| crystal | space group | case | method | result |
|---|---|---|---|---|
| MgCa3O4 | Pmmm | XPS O 1s signal | DFT-HSE06 | binding energy EB (E_VBM = 0) 526.14 eV |
| Pd4Y3 | R-3 | - | DFT-r2SCAN | free-carrier plasma frequency 2.9 eV; Fermi-surface rms of the electron group velocity 0.43 ×10⁶ m/s; spin-summed Fermi-level DOS 0.37 per eV per atom; electron–phonon mass-enhancement parameter λ 0.23; transport e-ph coupling strength (λtr) 0.24; phonon energy at which the cumulative transport electron-phonon coupling reaches half its total 9.5 meV |